PBEsol ΔSCF on r2SCAN+rVV10 geometries predicts that an O atom (in C4H8O; bonded to C, and to Si of the surface) of reacted butanal (inserted into a surface Si-N bond) on a-Si3N4 with 4.3 NH2/nm² and 4.3 NH/nm² (adsorbed at an areal density of 0.86/nm²) (remark: its lab check passed, but had no case like this; one small patch, and a learned potential made the glass; the surface is metastable, as it has a lower form; other products may be lower) has a core-level O 1s binding energy (from the vacuum level of the adsorbate-free surface, calibrated to one measured line) of 535.40 eV.
transition-state theory on r2SCAN+rVV10 predicts that the reaction O-H* + Ti(OiPr)4 → O-Ti(OiPr)3* + iPrOH (first ligand exchange) on hydroxylated monoclinic HfO2(001) surface with a bridging OH density of 7.6 nm⁻² (1.06 nm² supercell) (remark: this method missed its lab check on barriers; a lower path may exist; crowded by its periodic images) has a log10 of the rate constant of crossing the barrier in s⁻¹ (from the adsorbed state, 100 °C) of 9.2, a log10 of the rate constant of crossing the barrier in s⁻¹ (from the adsorbed state, 200 °C) of 10.0, a log10 of the rate constant of crossing the barrier in s⁻¹ (from the adsorbed state, 300 °C) of 10.5 and a log10 of the rate constant of crossing the barrier in s⁻¹ (from the adsorbed state, 400 °C) of 10.8.